DFT results

At the HSE06 hybrid DFT level, interstitial oxygen near the interface between amorphous Al₂O₃ and the underlying amorphous InGa₃Zn₂O₈ (6.9 Å inside a-InGa₃Zn₂O₈ from interface 2, coordinated by 2 O (q = +2) or by 1 Ga and 2 In (q = -2)) (remark: one site in one model) shows a net spin moment (charge state +1) of 1 μB, a length of the O atom's shortest bond, to O (charge state +1) of 1.307 Å, an intrinsic atomic orbital (IAO) charge of the O atom (charge state +1) of -0.15 e and a largest Hirshfeld spin of one atom, on O (charge state +1) of 0.56 μB.
According to HSE06 hybrid DFT, V_O with added H near the a-HfO₂/a-SiO₂ interface (within non-crystalline SiO₂, 5.5 Å from interface no. 1) (remark: one site in one model; the passivant doesn't stay bonded at the defect) has a net spin moment (charge state +3) of 0.00 μB, a length of the H atom's shortest bond, to O (charge state +3) of 1.017 Å and an intrinsic atomic orbital (IAO) charge of the H atom (charge state +3) of 0.41 e.
According to HSE06 hybrid DFT, C on Si's site near the interface of SiO2 on the polar faces of 4H-SiC (1.3 Å into the amorphous SiO2 from interface 2, the C face, (000-1), of 4H-SiC against SiO2, at a site bonded to 4 O) (remark: one site in one model) has a net spin moment (charge state +2) of 0.00 μB, a length of the C atom's shortest bond, to O (charge state +2) of 1.272 Å and an intrinsic atomic orbital (IAO) charge of the C atom (charge state +2) of 0.80 e.
At the HSE06 hybrid DFT level, an Al vacancy near the interface of pseudomorphic Al0.25Ga0.75N on GaN(0001) (1.6 Å into the Al0.25Ga0.75N from interface 1, the Ga face, (0001), of GaN against Al0.25Ga0.75N, at a site bonded to 4 N) (remark: one site in one model; the defect moves or rebonds away from this site) shows a net spin moment (charge state +3) of 0.00 μB and a shortest distance across the vacancy, N-N (charge state +3) of 1.26 Å.
According to HSE06 hybrid DFT, a vacant Si site near the boundary between Si₂N₂O and a Si(001) substrate (7.8 Å into the Si from interface 1, at a site bonded to 4 Si) (remark: one site in one model) has a net spin moment (charge state -2) of 0.00 μB and a shortest distance across the vacancy, Si-Si (charge state -2) of 2.61 Å.
At the HSE06 hybrid DFT level, a regular Si atom (as a self-trapping site) near the interface of SiO2 on Si3N4 (layer: amorphous Si₃N₄, distance from interface 1: 5.4 Å, bonded atoms: 4 N) (remark: one site in one model; the carrier is trapped on other atoms nearby) shows a net spin moment (charge state -2) of 0.00 μB.
According to HSE06 hybrid DFT, a near-interface Ge dangling bond (back-bonds to 2 Ge, 1 O) with its Ge replaced by B, HfO₂ on Ge(001) (0.3 Å from the bottom HfO₂/Ge(001) interface (interface 2), on the Ge side) (remark: one site in one model) has a net spin moment (charge state 0) of 0.00 μB, a length of the B atom's shortest bond, to O (charge state 0) of 1.350 Å and an intrinsic atomic orbital (IAO) charge of the B atom (charge state 0) of 0.13 e.
According to HSE06 hybrid DFT, interstitial copper near the interface between amorphous Al₂O₃ and the underlying amorphous InGaZnO₄ (on the a-InGaZnO₄ side, 1.2 Å from interface 1, bonds to O: 4 at charge +3, 3 at charge +1) (remark: one site in one model) has a net spin moment (charge state +2) of 1 μB, a length of the Cu atom's shortest bond, to O (charge state +2) of 1.906 Å, an intrinsic atomic orbital (IAO) charge of the Cu atom (charge state +2) of 1.30 e and a largest Hirshfeld spin of one atom, on Cu (charge state +2) of 0.68 μB.
At the r2SCAN meta-GGA level, amorphous SiOₓ (x = 1.75) containing one interstitial Mo atom (in charge state +1, mean value across supercells) (remark: the glass is a bond-switching model) shows a net spin moment (at the start of migration) of 5 μB, a distance from Mo to its nearest atom (at the start of migration) of 2.21 Å and a strain energy of the glass (at the start of migration) of 0.45 eV.
According to HSE06 hybrid DFT, an O vacancy plus F close to the interface between SiO₂ and a polar face of GaN (SiO₂/GaN interface #1 (Ga-polar, (0001)), 1.2 Å on the amorphous SiO₂ side) (remark: one site in one model) has a net spin moment (charge state -1) of 0.00 μB, a length of the F atom's shortest bond, to Si (charge state -1) of 1.706 Å and an intrinsic atomic orbital (IAO) charge of the F atom (charge state -1) of -0.46 e.
At the rev-vdW-DF2 on r2SCAN+rVV10 geometries level, single Br atom on free-standing graphene, V6 vacancy (one missing hexagon) (where it comes down on the surface) shows a net spin moment of 1 μB, a size of the largest atomic moment that opposes the main one (in its PAW sphere) of 0.49 μB and a size of the largest atomic moment (in its PAW sphere) of 0.51 μB.
At the HSE06 hybrid DFT level, interstitial H near the interface of SiO2 on Si0.75Ge0.25(110) strained to Si (0.2 Å into the Si0.75Ge0.25 from interface 1, bonded to 1 Si at charge +1, bonded to 1 Si at charge -1) (remark: one site in one model; its rebonding leaves an atom further out short of a bond) shows a net spin moment (charge state 0) of 1 μB, a length of the H atom's shortest bond, to Si (charge state 0) of 1.484 Å, an intrinsic atomic orbital (IAO) charge of the H atom (charge state 0) of -0.13 e and a largest Hirshfeld spin of one atom, on Si (charge state 0) of 0.43 μB.
At the HSE06 hybrid DFT level, interstitial oxygen near the interface between amorphous HfO₂ and the underlying amorphous InGa₃Zn₂O₈ (a-InGa₃Zn₂O₈, 1.0 Å from interface 2, neighbours 1 Hf + 1 In + 2 O at q = +2, 2 Hf + 1 In at q = -2) (remark: one site in one model; the defect moves or rebonds away from this site) shows a net spin moment (charge state -2) of 0.00 μB, a length of the O atom's shortest bond, to Hf (charge state -2) of 2.021 Å and an intrinsic atomic orbital (IAO) charge of the O atom (charge state -2) of -0.88 e.
According to HSE06 hybrid DFT, interstitial H near the interface of ZrO₂/SiO₂ on Si(001) (1.3 Å into the amorphous SiO2 from interface 1, the upper (001) face of Si against SiO2, bonded to 1 O at charge +1, bonded to 1 Si at charge -1) (remark: one site in one model; its rebonding leaves an atom further out short of a bond) has a net spin moment (charge state 0) of 1 μB, a length of the H atom's shortest bond, to Si (charge state 0) of 1.477 Å, an intrinsic atomic orbital (IAO) charge of the H atom (charge state 0) of -0.16 e and a largest Hirshfeld spin of one atom, on Si (charge state 0) of 0.48 μB.
According to HSE06 hybrid DFT, the N-decorated V_O near the interface between amorphous Al₂O₃ and the (2̄01) face of β-Ga₂O₃ (within non-crystalline Al₂O₃, 0.7 Å from interface no. 2) (remark: one site in one model) has a net spin moment (charge state +4) of 1 μB, a length of the N atom's shortest bond, to O (charge state +4) of 1.285 Å, an intrinsic atomic orbital (IAO) charge of the N atom (charge state +4) of 0.16 e and a largest Hirshfeld spin of one atom, on N (charge state +4) of 0.55 μB.
At the HSE06 hybrid DFT level, a near-interface O vacancy with added SH, for a-HfO₂ on a-In₂O₃ (within non-crystalline In₂O₃, 0.6 Å from interface no. 1) (remark: one site in one model; the passivant doesn't stay bonded at the defect; its depth differs with its charge) shows a net spin moment (charge state +6) of 1 μB and a largest Hirshfeld spin of one atom, on S (charge state +6) of 0.49 μB.
According to RPBE-D3(0) on r2SCAN+rVV10 geometries, one H2O molecule on free-standing graphene with a trivacancy (dissociated and chemically bound to the sheet) (remark: bonds of the sheet break open; one such state, which may not be the lowest; the spin state depends on the k-mesh) has a net spin moment of 0.01 μB.
At the HSE06 hybrid DFT level, an O vacancy–N complex near the amorphous Al₂O₃/bixbyite In₂O₃(001) interface (within non-crystalline Al₂O₃, 1.2 Å from interface no. 1) (remark: one site in one model) shows a net spin moment (charge state +4) of 1 μB, a length of the N atom's shortest bond, to O (charge state +4) of 1.275 Å, an intrinsic atomic orbital (IAO) charge of the N atom (charge state +4) of 0.10 e and a largest Hirshfeld spin of one atom, on N (charge state +4) of 0.52 μB.
According to HSE06 hybrid DFT, substitutional aluminum (Al_Zn) near the interface in an amorphous Al₂O₃-on-InGaZn₄O₇ stack, both layers amorphous (layer: amorphous InGaZn₄O₇, distance from interface 2: 2.4 Å, bonded atoms: 4 O) (remark: one site in one model) has a net spin moment (charge state +1) of 0.00 μB, a length of the Al atom's shortest bond, to O (charge state +1) of 1.757 Å and an intrinsic atomic orbital (IAO) charge of the Al atom (charge state +1) of 1.13 e.
According to HSE06 hybrid DFT, an O vacancy near the interface of SiO2 on Si0.5Ge0.5(001) strained to Si (4.2 Å into the amorphous SiO2 from interface 1, at a site bonded to 2 Si) (remark: one site in one model) has a net spin moment (charge state 0) of 0.00 μB and a shortest distance across the vacancy, Si-Si (charge state 0) of 2.42 Å.
According to HSE06 hybrid DFT, V_O with H and F added, near the amorphous HfO₂/amorphous InGaZnO₄ interface (within non-crystalline HfO₂, 5.7 Å from interface no. 1) (remark: one site in one model) has a net spin moment (charge state +2) of 0.00 μB.
According to HSE06 hybrid DFT, an O vacancy complexed with added hydrogen near the interface of a Si₄O₅N₂ film with its Si(001) substrate (within non-crystalline Si₄O₅N₂, 0.6 Å from interface no. 1) (remark: one site in one model) has a net spin moment (charge state 0) of 1 μB, a length of the H atom's shortest bond, to Si (charge state 0) of 1.470 Å, an intrinsic atomic orbital (IAO) charge of the H atom (charge state 0) of -0.18 e and a largest Hirshfeld spin of one atom, on Si (charge state 0) of 0.51 μB.
At the HSE06 hybrid DFT level, In on Hf's site near the interface of amorphous HfO2 on amorphous In3GaZn2O8 (0.0 Å into the amorphous In3GaZn2O8 from interface 1, at a site bonded to 6 O) (remark: one site in one model) shows a net spin moment (charge state +1) of 0.00 μB, a length of the In atom's shortest bond, to O (charge state +1) of 2.070 Å and an intrinsic atomic orbital (IAO) charge of the In atom (charge state +1) of 1.16 e.
According to HSE06 hybrid DFT, substitutional indium (In_Si) near the interface in an amorphous SiO₂-on-InGaZnO₄ stack, both layers amorphous (layer: amorphous SiO₂, distance from interface 1: 1.4 Å, bonded atoms: 4 O) (remark: one site in one model) has a net spin moment (charge state -1) of 0.00 μB, a length of the In atom's shortest bond, to O (charge state -1) of 1.946 Å and an intrinsic atomic orbital (IAO) charge of the In atom (charge state -1) of 1.24 e.